DFT results

Compound & System & Theory & Remark & ¹⁷O QCC (C_Q) [MHz] \\
\hline
a-InGaZnO₄ model prepared by cooling at 270 K/ps & O atom (bonded to 1 In, 1 Ga and 2 Zn; to 1 In, 1 Ga and 1 Zn without the defect; 3.12 Å from the defect) at an O vacancy holding one H (charge -1; as H on metal; the missing O was bonded to 2 In and 2 Zn; nearest metals Zn at 1.9 Å, In at 2.0 Å, In at 2.5 Å, Zn at 2.8 Å and In at 3.5 Å) & LAK on r2SCAN geometries & such values missed their lab check; a learned potential made the glass; metals trap two of the electrons, and in HSE06 such forms are almost never as stable as charge +1; includes a lasting rearrangement of the glass & 2.71 \\